Computed values

formula  symmetry  functional  ionization potential [eV]
(0001) LiTaO2 surface  No. 194  r2SCAN+rVV10  1.87